Compound & System & Functional & Remark & Base-10 logarithm of the equilibrium fractional coverage of the intact adsorbate at 250 °C, without reactions \\
\hline
clean Cu(111) surface & tetrakis(dimethylamido)hafnium adsorbed on a full inhibitor layer of butylphosphonic acid (bound by BuPO3H2 → PC4H10O3* + ½ H2; 5.4 per nm²), surface cell area 1.48 nm², p = 10 Pa & transition-state theory on rev-vdW-DF2//r2SCAN+rVV10 & not checked against measurements; with estimated vibrations & -11.4 \\
amorphous Si$_3$N$_4$ with surface densities of 4.3 NH$_2$ and 4.3 NH per nm² & hexafluoroacetylacetone (enol) adsorbed, surface cell area 1.16 nm², p = 10 Pa & transition-state theory on r2SCAN+rVV10 & not checked against measurements; one patch of a glass that a learned potential made; the slab has a lower form & -6.6 \\
OH-terminated amorphous SiO$_2$ (4.1 OH nm⁻²) & bis(ethylbenzene)molybdenum adsorbed, surface cell area 1.45 nm², p = 10 Pa & transition-state theory on r2SCAN+rVV10 & not checked against measurements; one patch of a glass that a learned potential made; the slab has a lower form & -3.7 \\
OH-terminated a-HfO$_2$ (6.7 groups/nm²) with MoCl$_5$ dissociatively chemisorbed as MoCl$_4$* + Cl* & H2 adsorbed, surface cell area 1.19 nm², p = 10 Pa & transition-state theory on ωB97M-V//r2SCAN+rVV10 & not checked against measurements; one patch of a glass that a learned potential made & -8.0 \\
clean W(110) surface & dicarbonyl(methylcyclopentadienyl)(nitrosyl)molybdenum adsorbed on a full inhibitor layer of acetic acid (bound by AcOH → C2H3O2* + ½ H2; 7.4 per nm²), less one molecule per cell,, surface cell area 1.48 nm², p = 10 Pa & transition-state theory on rev-vdW-DF2//r2SCAN+rVV10 & not checked against measurements; with estimated vibrations & -10.8 \\
TiN(111) + 1 ML O (next-layer N sites) + 1/3 ML H (on O) & MoF6 adsorbed, surface cell area 0.93 nm², p = 10 Pa & transition-state theory on optB88-vdW//r2SCAN+rVV10 & not checked against measurements; includes a rearrangement of the surface & 0.0 \\
clean Mo(110) surface & (diisopropylamino)silane adsorbed, surface cell area 1.12 nm², p = 10 Pa & transition-state theory on optB88-vdW//r2SCAN+rVV10 & not checked against measurements & 0.0 \\
clean Ru(0001) surface & dicarbonyl(cyclopentadienyl)(ethyl)ruthenium adsorbed on a full inhibitor layer of bis(dimethylamino)dimethylsilane (bound by SiMe2(NMe2)2 → SiC6H17N2* + ½ H2; 1.9 per nm²), surface cell area 1.57 nm², p = 10 Pa & transition-state theory on optB88-vdW//r2SCAN+rVV10 & not checked against measurements; with estimated vibrations & -7.4 \\
OH-terminated amorphous Al$_2$O$_3$ (7.2 OH nm⁻²) & tricarbonyl(trimethylenemethane)ruthenium adsorbed on a full inhibitor layer of aniline (bound by aniline + OH* → C6H6N* + H2O; 4.5 per nm²), less one molecule per cell,, surface cell area 1.11 nm², p = 10 Pa & transition-state theory on rev-vdW-DF2//r2SCAN+rVV10 & not checked against measurements; one patch of a glass that a learned potential made; the slab has a lower form; with estimated vibrations & -10.3 \\